Simulation summary

HSE06 hybrid DFT predicts that BiRb2Cs (#225) has a theoretical lowest direct bandgap of 1.04 eV, a theoretical band gap with SOC of 0.48 eV and a theoretical smallest same-k valence-to-conduction gap with SOC of 0.57 eV.
HSE06 hybrid DFT gives AlAgBr2Cl2 (#1) a theoretical lowest direct bandgap of 4.92 eV and a theoretical band gap with SOC of 4.69 eV.
HSE06 hybrid DFT predicts that Zn(BF4)2 (C2/m) has a theoretical lowest direct bandgap of 9.02 eV and a theoretical band gap with SOC of 9.02 eV.
HSE06 hybrid DFT predicts that SbCl2F5 (P-1) has a theoretical lowest direct bandgap of 3.03 eV, a theoretical band gap with SOC of 2.95 eV and a theoretical smallest same-k valence-to-conduction gap with SOC of 3.00 eV.
HSE06 hybrid DFT predicts that MnHg2NaCl8 (#2) has a theoretical lowest direct bandgap of 2.14 eV and a theoretical band gap with SOC of 1.90 eV.
HSE06 hybrid DFT gives AlCs2Te3O12 (#166) a theoretical lowest direct bandgap of 0.52 eV.
HSE06 hybrid DFT gives CrLaTe3 (#62) a theoretical lowest direct bandgap of 0.37 eV.
HSE06 hybrid DFT predicts that CuRb2F6 (#139) has a theoretical lowest direct bandgap of 2.07 eV.